Calculated properties

H trapped at a vacancy of Ti in Ti5Si3 (space group P63/mcm) (the lowest of the inequivalent Ti sites, H next to 5 Ti) was studied in r2SCAN (remark: rough, from a coarse k-mesh), where its relaxation volume ΔV_rel equals -0.7 Å³.
Within r2SCAN, S on Ge's site next to interstitial F in diamond-cubic Ge (space group Fd-3m) (in its lowest form at each charge) is found to have an Ω_rel for q = -1 with EF at the valence-band maximum of 12.9 Å³, a relaxation volume in charge state -1 with the Fermi level at the conduction band minimum of 5.5 Å³, a lower bound over defect orientations of the formation energy change per unit tensile biaxial strain in the (001) plane, charge -1, Fermi level at VBM of -97 meV/%, a maximum dE_f/dε over defect orientations for biaxial tensile strain in the (001) plane, q = -1, EF at the VBM of -32 meV/%, a dE_f/dε for uniaxial stress ∥ [110] (ε > 0 in tension, q = -1, EF = E_VBM, min. over orientations) of -74 meV/% and an upper limit over orientations of the formation energy vs. tensile strain slope, uniaxial stress along [110], charge -1, Fermi energy at the valence band edge of 42 meV/%.
Within r2SCAN, a missing W atom in WSi₂ (space group I4/mmm) is found to have a ΔV_rel, 300-site supercell of -3.2 Å³.
Within r2SCAN, one I atom captured by the Ni monovacancy in Ni₃Si (space group Pm3̄m) (11 Ni and 1 Si neighbouring I, after migration of one Si from its own sublattice to that of Ni) (remark: rough, from a coarse k-mesh) is found to have a relaxation volume ΔV_rel of 13.7 Å³.